r2SCAN+U and HSE06 run on Cu2 Ni1 O4 in C2/c finished: static k value = 13.0
r2SCAN+U+rVV10 and HSE06 run on VF3·2H2O in P21/c finished: static k value = 5.2
r²SCAN run on Ga2 N4 Sr3 in Pnna finished: static k value = 22.0
r2SCAN+U+rVV10 and HSE06 run on CoBr2 in P-3m1 finished: static k value = 6.2
r2SCAN+U+rVV10 and HSE06 run on Mn1 S6 Ta2 in P-1 finished: static k value = 40.1
r2SCAN and HSE06 run on Ag5 B2 F12 in P-1 finished: static k value = 6.7
r²SCAN run on F1 La2 N1 Te1 in I-4m2 finished: static k value = 33.4
r2SCAN+U and HSE06 run on Mn1 Ni1 O4 Zn1 in P4122 finished: static k value = 10.9
r2SCAN+U and HSE06 run on Mg2 Mn3 O8 in C2/m finished: static k value = 12.7
r2SCAN and r2SCAN+rVV10 run on S6 Sn1 Sr5 in C2/m finished: static k value = 23.0
r²SCAN run on Al2 Ge1 O7 Sr2 in P21 finished: static k value = 8.0
r²SCAN run on LiAsF6·H2O in Imma finished: static k value = 4.7